At the DD-r2SCAN level, N on O's site in monoclinic HfO2 (P21/c) (on the O site with 3 Hf neighbours at a mean 2.08 Å, net spin 1 μB at charge +4 and 0 μB at charge +3, in a metastable form at charge +3) (remark: it has rearranged away from the named sites; one charge is never the lowest (negative U); such values missed their lab check) shows an emission FWHM at 0 K for electron capture in charge state +4 of 0.52 eV.